First-principles data

crystal & system & theory & remark & result \\
\hline
reaction of adsorbed EtCp with adsorbed O to form cyclo[C(CH$_{2}$CH$_{3}$)CCHCHCH]* and OH* on the Ru(10$\bar{1}$5) surface & - & RPBE//rev-vdW-DF2 & not checked against measurements & reaction energy E$_{rxn}$, non-interacting separate adsorbates 0.62 eV \\
step with initial state cyclo[C(C)CCHCHCHCH]* and final state CCHCHCHCHCC* on Mo (110) & - & RPBE//rev-vdW-DF2 & not checked against measurements & reaction energy E$_{rxn}$, non-interacting separate adsorbates -0.73 eV \\
the reaction cyclo[CH(O)CHCH2CH2CHCH]* → cyclo[CH(O)CHCH2CHCHCH]* + H* on Ir(111) & - & RPBE//rev-vdW-DF2 & not checked against measurements & reaction energy E$_{rxn}$, non-interacting separate adsorbates -0.56 eV \\
reaction C6H6* → cyclo[CCHCHCHCHCH]* + H* on N/Ti-terminated TiN(100) & - & r²SCAN+rVV10//rev-vdW-DF2 & not checked against measurements & reaction energy E$_{rxn}$, non-interacting separate adsorbates 0.93 eV \\
low-cristobalite SiO$_{2}$(101) carrying 4.9 Si-H moieties per nm² & reaction Si-H* + Ru(tmm)(CO)3 → Si-Ru(CO)3(tmm·H)* (Ru(tmm)(CO)3 = tricarbonyl(trimethylenemethane)ruthenium), lateral cell area: 1.63 nm² & HSE06-D3(BJ)//r²SCAN+rVV10 & not checked against measurements & reaction energy with the products still adsorbed, referenced to the separated reactants -0.63 eV \\
*CH$_{2}$CHC + *O → *CHCHC + *OH on Rh(111) & - & rev-vdW-DF2 & not checked against measurements & reaction energy E$_{rxn}$, non-interacting separate adsorbates 0.31 eV \\